DFT results

W2Al3Ge [No. 38] by r²SCAN+SOC => formation enthalpy 0.04 eV/atom
Ni7PdCu4Sn4 [No. 47] by DFT (LDA) (remark: doubtful: it includes the strain energy of another functional's geometry) => formation enthalpy -0.08 eV/atom